Simulation summary

DFT-r2SCAN gives GeO6Si2 [Cm, No. 8] a G_VRH of 138.5 GPa, a VRH Young's modulus of 347.6 GPa, a mixing energy relative to GeO2 and SiO2 in the C2/m structure of 25.03 meV per atom, a Poisson's ratio ν_H in the Hill approximation of 0.255, a speed of sound (longitudinal, polycrystalline) of 9.381 km s⁻¹ and a transverse sound velocity v_t of the polycrystalline aggregate of 5.383 km s⁻¹.

DFT (LDA) gives the (110) face of ReSeTe [F-43m, No. 216] (9.0 Å slab) (remark: doubtful: it includes the strain energy of another functional's geometry) an E_surf of 1.27 J m-2.

PET-OMAD-S (machine-learned potential) predicts that the (001) face of Br4Cl2K2Nb [C2/m, No. 12] (11.8 Å slab) has an E_surf of 0.06 J m-2.

DFT-r2SCAN gives a neutral vacant C site in AsC2Hf4Sn [P-6m2, No. 187] (periodic cell with 32 atoms) an average DOS within approximately ±0.4 eV of the Fermi level of 0.330 states/eV per atom.

DFT-HSE06 predicts that a (10-11) surface slab of TaTi2 (thickness: approx. 9 Å) has a work function of 4.69 eV.

r2SCAN+D3(BJ)-ATM predicts that the (101) face of AuV8 [I4/mmm, No. 139] (11.6 Å slab) has an E_surf of 2.98 J m-2.

B3LYP predicts that a neutral Al antisite on the B site in Al3BGa2N6 [R3, No. 146] (periodic cell with 48 atoms) has a calculated largest E_g near the Fermi energy of 5.413 eV and a calculated HOMO-LUMO energy gap ΔE_HL of 5.413 eV.

DFT-PBEsol gives the (010) face of AsIn4NP2 [Cm, No. 8] (6.0 Å slab) an electron affinity of 4.43 eV.